Rb3Bi2NpS6 [C2/m]
functional: r2SCAN+rVV10 shifted to the HSE06 gap
refractive index at long wavelengths: 2.44
electronic permittivity: 5.96
refractive index at 589 nm: 2.62
birefringence at long wavelengths: 0.174
birefringence at 589 nm: 0.234
onset of direct absorption at 1 per μm: 2.55 eV

Na2IrTeO6 [R3]
functional: r2SCAN shifted to the HSE06 gap
refractive index at long wavelengths: 2.09
electronic permittivity: 4.37
refractive index at 589 nm: 2.09
birefringence at long wavelengths: 0.311
birefringence at 589 nm: 0.474
onset of direct absorption at 1 per μm: 1.85 eV

triclinic C16H16BFeP [P-1]
functional: r2SCAN+rVV10 shifted to the HSE06 gap
refractive index at long wavelengths: 1.81
electronic permittivity: 3.26
refractive index at 589 nm: 1.84
birefringence at long wavelengths: 0.171
birefringence at 589 nm: 0.197
Abbe number: 31

rhombohedral SrNbF6 [R-3m]
functional: r2SCAN shifted to the HSE06 gap
refractive index at long wavelengths: 1.40
electronic permittivity: 1.95
refractive index at 589 nm: 1.43
birefringence at long wavelengths: 0.008
birefringence at 589 nm: 0.014
onset of direct absorption at 1 per μm: 2.38 eV

TaNb(PO4)3 [R3c]
functional: r2SCAN shifted to the HSE06 gap
refractive index at long wavelengths: 1.81
electronic permittivity: 3.27
refractive index at 589 nm: 1.91
birefringence at long wavelengths: 0.071
birefringence at 589 nm: 0.487
onset of direct absorption at 1 per μm: 1.77 eV

orthorhombic RbMnAuTe2 [Cmme]
functional: r2SCAN+rVV10 shifted to the HSE06 gap
refractive index at long wavelengths: 2.53
electronic permittivity: 6.42
refractive index at 589 nm: 2.80
birefringence at long wavelengths: 0.079
birefringence at 589 nm: 0.130
onset of direct absorption at 1 per μm: 2.59 eV

monoclinic Tl3Pr2TbS6 [C2/m]
functional: r2SCAN+rVV10 shifted to the HSE06 gap
refractive index at long wavelengths: 2.59
electronic permittivity: 6.69
refractive index at 589 nm: 2.78
birefringence at long wavelengths: 0.034
birefringence at 589 nm: 0.044
onset of direct absorption at 1 per μm: 2.97 eV

monoclinic WO3 (tungsten trioxide) [Pm]
functional: r2SCAN shifted to the HSE06 gap
refractive index at long wavelengths: 2.15
electronic permittivity: 4.64
refractive index at 589 nm: 2.25
birefringence at long wavelengths: 0.111
birefringence at 589 nm: 0.139
Abbe number: 16
expt.: WO3 (P21/c): refractive index = 2.3, electronic permittivity = 5 (300 K), size of the birefringence = 0.42 (single crystal, 298 K, maximum birefringence, modified Chaulnes method)

CsHoSiS4 [P212121]
functional: r2SCAN+rVV10 shifted to the HSE06 gap
refractive index at long wavelengths: 2.14
electronic permittivity: 4.58
refractive index at 589 nm: 2.21
birefringence at long wavelengths: 0.063
birefringence at 589 nm: 0.076
Abbe number: 22

tetragonal FrCuBr3 [I4/mmm]
functional: r2SCAN+rVV10 shifted to the HSE06 gap
refractive index at long wavelengths: 4.58
electronic permittivity: 21.0
refractive index at 589 nm: 1.16
birefringence at long wavelengths: 3.200
birefringence at 589 nm: 1.079
onset of direct absorption at 1 per μm: 0.49 eV

AsCl3 [P212121]
functional: r2SCAN+rVV10 shifted to the HSE06 gap
refractive index at long wavelengths: 1.89
electronic permittivity: 3.59
refractive index at 589 nm: 1.94
birefringence at long wavelengths: 0.137
birefringence at 589 nm: 0.152
Abbe number: 27

cubic Rb2LiAmBr6 [Fm-3m]
functional: r2SCAN+rVV10 shifted to the HSE06 gap
refractive index at long wavelengths: 1.75
electronic permittivity: 3.07
refractive index at 589 nm: 1.81
onset of direct absorption at 1 per μm: 2.53 eV
computed onset above band gap: 0.09 eV
onset of direct absorption at 10 per μm: 2.70 eV